Crystal, Case, Method, Remark, Result
free-standing (010) slab of polar orthorhombic (Pca21) ZrO2 with 6 cation layers, "P ∥ c, 1 H2O(ads) per face, 27 Å² cell", LDA on r2SCAN+rVV10 geometries, the same calculation in r2SCAN+rVV10 missed its lab check; the bare film is only metastable, E_ads per H2O on the clean slab (negative if exothermic) -2.130 eV
free-standing (101) slab of polar orthorhombic (Pca21) Hf0.5Zr0.5O2 with 8 cation layers, "polarization along c, alternating Hf and Zr planes, 1 O per 37 Å² cell on each surface replaced by 2 F each", HSE06 on r2SCAN+rVV10 geometries, not checked against measurements; includes the effect of the field from its faces' net charge; the bare film is only metastable; it may have no barrier to the lower form; only metastable, "ΔE per O → 2 F exchange vs. the bare slab (HF in, H2O out, negative if favorable) -3.164 eV"